Computed values

crystal  symmetry  system  method  result
SrAlZn2Si2  P-3m1  on the lattice of SrMgZn2Si2  optB86b-vdW  electronic density of states near the Fermi level (within about 0.2 eV) 0.274 states/eV per atom
monoclinic HfTiSe2Te2  Pm, #6  in the unit cell of HfZrSe2Te2  r²SCAN+D3(BJ)  electronic density of states near the Fermi level (within about 0.2 eV) 0.254 states/eV per atom
Co3Ge  I4/mmm  -  LDA  electronic density of states near the Fermi level (within about 0.2 eV) 1.436 states/eV per atom; average band velocity magnitude at EF 1.634 10⁵ m/s; spin polarisation near the Fermi level 12.17 %; largest local spin magnetic moment μ_spin 0.772 μ_B
tetragonal ZrNbSb  I4/mmm, #139  -  r²SCAN  electronic density of states near the Fermi level (within about 0.2 eV) 0.537 states/eV per atom